Simulation summary

| Crystal | Space group | Method | Result |
|---|---|---|---|
| HfSc<sub>2</sub>N<sub>2</sub> | R-3m | r²SCAN | net magnetic moment μ 0.00 μB per atom |
| Ni<sub>4</sub>SrO<sub>8</sub> | R-3m | r²SCAN+U | rigidity modulus 52.7 GPa; E 135 GPa |